Calculated properties

With r2SCAN+rVV10, we obtain for zinc-blende boron nitride (100) on tetragonal PZT 50/50 (110) [perovskite (100)] a work of separation of 2.91 J/m², a shortest distance across of 1.38 Å and an interface dipole of 1.15 eV.
Calculations on Cu(001) on LiCl(110) (rock salt structure) with r2SCAN+rVV10 (remark: this method failed a lab check: a work of adhesion's change between two substrates) yield a work of separation of 0.58 J/m², a work of adhesion (at most twice the metal's surface energy) of 0.58 J/m² and a contact angle of 135 degrees.
With r2SCAN+rVV10, we obtain for orthorhombic Hf3AlN(001) on hexagonal molybdenum diselenide (0001) (remark: this method failed a lab check: work of separation) a work of separation of 1.25 J/m².
Calculations on cubic V3Sn(110) on tetragonal barium titanate (110) with r2SCAN+rVV10 (remark: this method failed a lab check: work of separation) yield a work of separation of 2.58 J/m².
With r2SCAN+rVV10, we obtain for rhombohedral trinickel diselenide (10-11) on orthorhombic antimony trisulfide (100) (remark: this method failed a lab check: work of separation) a work of separation of 0.37 J/m².
Calculations on cubic lead telluride (100) on cubic calcium sulfide (100) with r2SCAN+rVV10 yield a work of separation of 0.40 J/m², a shortest distance across of 3.03 Å and an interface dipole of 0.49 eV.
Calculations on Pm-3m BaSnO3(100) on R-3m Ba3V2O8(0001) with r2SCAN+rVV10 yield a work of separation of 0.91 J/m², a shortest distance across of 2.11 Å and an interface dipole of 2.38 eV.
With r2SCAN+rVV10, we obtain for Fm-3m Pd(110) on Pnma YF3(010) (remark: this method failed a lab check: work of separation) a work of separation of 0.53 J/m².